According to PBEsol, C₂HfNb in P4/mmm has an E_f of -0.84 eV atom⁻¹.
According to MACE-MPA-0+D3(BJ) (machine-learned potential), Hg2SeS in P1 has an E_f of -0.20 eV atom⁻¹.